LiCaRuGa3 [R3m] (+1.5% biaxial strain in the (0001) plane) was studied in GGA-PBEsol (remark: without LO-TO splitting), where its highest phonon wavenumber at q = 0 (without LO–TO splitting) equals 356 cm^-1. Within GGA-PBEsol, RhNiAg4 [Pmmm] (remark: without LO-TO splitting) is found to have a highest phonon wavenumber at q = 0 (without LO–TO splitting) of 209 cm^-1. Within r2SCAN+D4, Ga2SiS [I-42d] (+1% uniaxial strain along [100]) is found to have a min. optical phonon freq. at Γ (imag. as negative) of 84.30 cm^-1, a direction-averaged optical dielectric constant of 10.19 and a n_∞ (orientational average) of 3.192. Rb3ClBr2 [Immm] was studied in MS1, where its volume equals 41.1 Å3/atom.